Calculated properties

Formula	Space group	Case	Theory	Density [g/cm³]	Cohesive energy [eV/atom]	States at Fermi level [per eV per atom]
BaOsN2	I-42d, No. 122	no spin	r²SCAN	9.04	5.16	0.45
Ba4ZnTiOs2O12	P4/mmm, No. 123	-	r²SCAN	7.86	5.68	0.081